DFT results

Within r2SCAN on PBEsol geometries, randomly placed interstitial O atoms in W in Im-3m (6.0 per 100 lattice sites) is found to have an approximate relative contribution of tungsten to the PDOS at EF of 99 % and an approximate relative contribution of oxygen to the PDOS at EF of 1 %. Within r2SCAN on PBEsol geometries, amorphous Ti54C36N10 (melt-quenched) (remark: some light atoms bonded to each other; a learned potential made the glass) is found to have an approximate fraction of the projected DOS at the Fermi energy on Ti atoms of 93 %, an approximate fraction of the projected DOS at the Fermi energy on C atoms of 5 % and an approximate fraction of the projected DOS at the Fermi energy on N atoms of 2 %. Within r2SCAN on PBEsol geometries, Si randomly substituted for Al in Al (aluminum) in No. 225 (5.8 for every 100 atomic sites of the perfect crystal) is found to have an approximate relative contribution of aluminum to the PDOS at EF of 91 % and an approximate relative contribution of silicon to the PDOS at EF of 9 %. Randomly placed Ti atoms on Hf sites in HfN in Fm-3m (12.0 per 100 lattice sites, or 24% of the Hf sites) was studied in r2SCAN on PBEsol geometries, where its approximate relative contribution of hafnium to the PDOS at EF equals 44 %, its approximate relative contribution of nitrogen to the PDOS at EF equals 14 % and its approximate relative contribution of titanium to the PDOS at EF equals 42 %. Within r2SCAN on PBEsol geometries, randomly placed Ru vacancies in RuAl in Pm-3m (11.8 per 100 lattice sites, or 24% of the Ru sites) is found to have an approximate relative contribution of ruthenium to the PDOS at EF of 98 % and an approximate relative contribution of aluminum to the PDOS at EF of 2 %. Within r2SCAN on PBEsol geometries, randomly placed interstitial N atoms in Ir in Fm-3m (12.0 per 100 lattice sites) is found to have an approximate relative contribution of iridium to the PDOS at EF of 99 % and an approximate relative contribution of nitrogen to the PDOS at EF of 1 %. Chemical (antisite) disorder in Al5W in No. 182 (long-range atomic order -0.01, ordered limit 1, random limit 0) was studied in r2SCAN on PBEsol geometries (remark: a cell changed shape, which a film might not allow), where its approximate relative contribution of aluminum to the PDOS at EF equals 30 % and its approximate relative contribution of tungsten to the PDOS at EF equals 70 %. Within r2SCAN on PBEsol geometries, amorphous LuSi (a-LuSi) (melted and then quenched) (remark: a learned potential made the glass) is found to have an approximate fraction of the projected DOS at the Fermi energy on Lu atoms of 85 % and an approximate fraction of the projected DOS at the Fermi energy on Si atoms of 15 %.